First-principles data

Task: estimate the r2SCAN+D3(BJ) result for LaHCl2 [R3m, No. 160].
Answer: unit-cell parameter a 4.037 Å, c lattice constant 19.32 Å, calculated density 3.851 g/cm^3, average nearest-neighbor distance 2.630 Å and average nearest-neighbor distance around H (CN = 3) 2.331 Å